DFT results

According to r2SCAN, Fr2WBr6 (Fm-3m) has a heat of formation of -1.32 eV atom⁻¹.